Simulation summary

Calculations on Be$_{2}$GeSiP$_{4}$ in I-4 with hybrid DFT (HSE06) yield an atomic volume of 17 Å^3/atom.
With hybrid DFT (HSE06), we obtain for BaAgBiSe$_{3}$ in P2$_{1}$/m an atomic volume of 29 Å^3/atom.
With r2SCAN+rVV10, we obtain for Au$_{2}$SiF$_{8}$ in P-1 a formation enthalpy of -2.1 eV/atom.
With AMSET without the carriers' screening of phonons (r2SCAN's bands fitted to HSE06's, with spin-orbit coupling), we obtain for Bi$_{2}$OS$_{2}$ in P4/nmm (temperature: 900, bands: hse06, carriers: holes, doping: 19) a hole mobility at 900 K (AMSET) of 32 cm²/(V s), a μ$_{h}$ (AMSET, 900 K, second-best axis) of 49 cm²/(V s), a polar optical phonon (POP) fraction of intrinsic hole scattering at 900 K of 93 %, an inverse hole lifetime due to polar phonons in the impurity-free crystal at 900 K of 192.0 per ps, an AMSET carrier mobility at a p-type doping level of 10¹⁹ cm⁻³ and T = 900 K of 32 cm²/(V s) and a σ (p = 10¹⁹ cm⁻³, 900 K, AMSET) of 58 S/cm.